According to PBE+D3(BJ), CrI3 in P3112 has a magnetic moment of 0.75 μB/atom. Measurements on it find a saturation moment per atom of 0.775 μB. At the RPBE level, a sheet of VOCl (vanadium oxymonochloride) in Pmmn (thickness of 2 layers) shows a magnetic moment of 0.67 μB/atom. According to PBEsol, bcc elemental iron(111) (slab thickness = 5.6 Å) has a magnetic moment of 2.37 μB/atom. According to LDA, the Ni-Pt compound NiPt in R-3m has a magnetic moment of 0.46 μB/atom. Experimentally, NiPt (disordered, Fm-3m) has a saturation moment per atom of 0.25 μB (disordered, vibrating sample magnetometer). At the r2SCAN level, a (311)-oriented surface of Co-Cu compound CoCu2 in Fm-3m (slab thickness = 6.6 Å) shows a magnetic moment of 0.64 μB/atom. According to PBE, a (110)-oriented surface of Fe-Cu-Ni compound Fe2CuNi in P4/mmm (slab thickness = 5.4 Å) has a magnetic moment of 1.64 μB/atom. According to PBEsol, a (11-20)-oriented surface of MnPdTe2 (manganese palladium telluride) in P-3m1 (slab thickness = 8.3 Å) has a magnetic moment of 0.86 μB/atom. According to r2SCAN, a (11-20)-oriented surface of NaNdS2 (sodium neodymium sulfide) in R-3m (slab thickness = 4.1 Å) has a magnetic moment of 0.75 μB/atom. According to PBEsol, a (001)-oriented surface of Co-Pd compound CoPd in C2/m (slab thickness = 17.5 Å) has a magnetic moment of 1.14 μB/atom. According to PBEsol, the (100) surface of CoNiCu in C2/m (18.3 Å film) has a magnetic moment of 0.76 μB/atom. At the PBEsol level, Mn3Sn in P63/mmc shows a magnetic moment of 1.24 μB/atom. According to PBE, GdCl3 in P63/m has a magnetic moment of 1.75 μB/atom. Measurements on it find a saturation moment per atom of 1.75 μB. According to r2SCAN+D3(BJ)-ATM, TiVO4 (titanium vanadium oxide) in Pc has a magnetic moment of 0.17 μB/atom. According to LDA, Fe2PtPd in Pmmm has a magnetic moment of 1.58 μB/atom. According to PBE, a (11-20)-oriented surface of Co-Fe compound CoFe in R-3m (slab thickness = 5.1 Å) has a magnetic moment of 2.24 μB/atom. At the PBEsol level, MnBiSe2I in C2/m shows a magnetic moment of 1.00 μB/atom. At the LDA level, a sheet of MnBi2Se2Te2 in R-3m (thickness of 2 layers) shows a magnetic moment of 0.71 μB/atom. At the PBE level, hcp elemental gadolinium(0001) (slab thickness = 8.5 Å) shows a magnetic moment of 7.80 μB/atom. At the HSE06 level, a sheet of MnBi2Te4 in R-3m (2 layers) shows a magnetic moment of 0.71 μB/atom. According to PBEsol, Eu2Cl3F in Pn-3m has a magnetic moment of 2.33 μB/atom. At the r2SCAN level, a (10-10)-oriented surface of Mn-Ni-In-Ga compound Mn3Ni6InGa2 in P-3m1 (slab thickness = 10.8 Å) shows a magnetic moment of 1.21 μB/atom. According to r2SCAN, the (010) surface of MnFe2Co2 in Imm2 (6.9 Å film) has a magnetic moment of 2.54 μB/atom. At the PBEsol level, a (10-10)-oriented surface of Mn-Fe compound MnFe2 in P-3m1 (slab thickness = 13.6 Å) shows a magnetic moment of 1.83 μB/atom. According to PBE, RhCo in R-3m has a magnetic moment of 0.93 μB/atom. At the PBEsol level, L12 Pt3Fe(111) (slab thickness = 6.7 Å) (remark: not the ground state) shows a magnetic moment of 1.05 μB/atom. At the r2SCAN level, Fe3Co3Pd2PtNi3 in Pm shows a magnetic moment of 1.45 μB/atom. At the PBE level, the Mn-Fe-Pd-Ni compound MnFePdNi5 in P4/mmm shows a magnetic moment of 1.21 μB/atom. At the LDA level, a (0001)-oriented surface of Fe2O3 (diiron trioxide) in R-3c (slab thickness = 6.6 Å) shows a magnetic moment of 0.93 μB/atom. At the HSE06 level, the (001) surface of CrF2 in P21/c (11.8 Å film) shows a magnetic moment of 1.33 μB/atom. According to PBE, the (11-20) surface of CuFeOSe in P3m1 (5.2 Å film) (remark: not the ground state) has a magnetic moment of 0.91 μB/atom. At the PBEsol level, Mg3CdMn2O6 (magnesium cadmium manganese oxide) in Cm shows a magnetic moment of 0.83 μB/atom. According to LDA, a sheet of MnFePBr in Pmm2 (2 layers) has a magnetic moment of 1.00 μB/atom.